Calculated properties

According to optB88-vdW//rev-vdW-DF2, CHNH* → HCN* + H* on the Mo/Si-terminated (110) surface of tetragonal MoSi2 (remark: the same calculation in rev-vdW-DF2 missed its lab check) has a barrier height from the adsorbed reactant to the transition state of 1.37 eV.
At the DFT-r2SCAN level, a Zn atom (bonded to 4 O; 1.94 Å from the defect) at an O vacancy (charge +2; the missing O was bonded to 1 In, 1 Ga and 1 Zn; nearest metals Zn at 1.9 Å, In at 2.2 Å, Ga at 2.5 Å, Ga at 3.2 Å and Ga at 3.3 Å) in InGaZnO4 (amorphous, low density, 4.75 g/cm³) (remark: such values missed their lab check; a learned potential made the glass) shows an electric quadrupole interaction constant C_Q(⁶⁷Zn) of 23.1 MHz and an EFG asymmetry parameter η of 0.42.
According to r2SCAN on PBEsol geometries, randomly placed C atoms on Si sites in WSi2 (I4/mmm) (12.2 per 100 lattice sites, or 18% of the Si sites) (remark: the lattice partly rebuilt itself on relaxing; a cell changed shape, which a film might not allow; some light atoms bonded to each other) has a rough proportion of the projected density of states (PDOS) at the Fermi energy due to tungsten of 82 %, a rough proportion of the projected density of states (PDOS) at the Fermi energy due to silicon of 12 % and a rough proportion of the projected density of states (PDOS) at the Fermi energy due to carbon of 5 %.
At the rev-vdW-DF2//r2SCAN+rVV10 level, the reaction Si-H* + SiH2Cl2 → Si-SiH2Cl* + HCl (ligand exchange on a hydrogen-ended surface) on H-terminated Si0.5Ge0.5(100)-(2×1) with one H per dimer atom (A = 1.22 nm² per surface cell) (remark: not checked against measurements; one random arrangement of the alloy) shows an E_ads of the unreacted molecule (negative = bound) of -0.27 eV, an E_rxn (separated products vs. separated reactants) of 0.57 eV, a reaction energy excluding product desorption (separated reactants to adsorbed products) of 0.41 eV and an E_des of the gaseous product of 0.16 eV.